Computed values

nickel monoboride(112) in I4₁/amd (spin-unpolarized) was studied in r2SCAN, where its work function equals 5.28 eV. Within r2SCAN+rVV10, Ba6BiSc(BO3)6 in R-3 is found to have a bulk modulus of 86 GPa. In experiments on Ca(OH)2 (P-3m1), the density is 2.2 g/cm³ (hexagonal) and the cohesive energy is 2097.9 kJ/mol (298 K, enthalpy of atomisation at 298.15 K). portlandite calcium dihydroxide was studied in r2SCAN, where its density equals 2.29 g/cm³, its energy above competing phases equals -43 meV/atom and its cohesive energy equals 4.50 eV/atom. Within r2SCAN+D4, C1 Hf2 in R3̄m is found to have a volume of 16.3 Å³/atom. Hg16 Li4 Mn2 Se32 Zn13 in Cmm2 was studied in r2SCAN+rVV10, where its shear modulus equals 16 GPa and its Young's modulus equals 43 GPa. Ac1 Nb1 O4 in I4̄ was studied in r2SCAN+rVV10, where its density equals 6.99 g/cm³, its energy above competing phases equals 13 meV/atom and its cohesive energy equals 7.12 eV/atom. O5 Sb1 V1 in P1̄ was studied in r2SCAN, where its density equals 4.18 g/cm³, its energy above competing phases equals -35 meV/atom and its cohesive energy equals 5.04 eV/atom. Within r2SCAN+rVV10, Ca1 Sb1 Te1 Y1(110) in P4/mmm is found to have a surface energy of 0.60 J/m2.